With PBEsol, we obtain for Au2Co7Sn3 (P3m1, No. 156) a net moment of 0.71 μB per atom. Calculations on CuMn2InTe4 (I-42m, No. 121) with PBEsol+U yield a net moment of 0.00 μB per atom.